DFT results

crystal & case & theory & remark & result \\
\hline
reaction NH3* + F* → NH2* + HF* on Ru(0001) precovered with 5.9 N per nm² & surface cell area 1.02 nm² & optB88-vdW//rev-vdW-DF2 & the same calculation in rev-vdW-DF2 missed its lab check on clean surfaces' barriers & activation barrier from the separately adsorbed reactants 1.31 eV; reverse activation barrier from the separately adsorbed products 0.52 eV; energy of the transition state less that on the clean surface, both relative to the gas 0.34 eV \\
the reaction CH3OH* + F* → CH3O* + HF* on Mo(110) precovered with 10.7 F per nm² & 1.12 nm² cell & optB88-vdW//rev-vdW-DF2 & the same calculation in rev-vdW-DF2 missed its lab check on clean surfaces' barriers; the layer rearranges into a lower form than its reference; the layer rearranges into a higher form than its reference, and a lower one may exist; the layer has a lower arrangement that the search missed & activation barrier from the separately adsorbed reactants 0.33 eV \\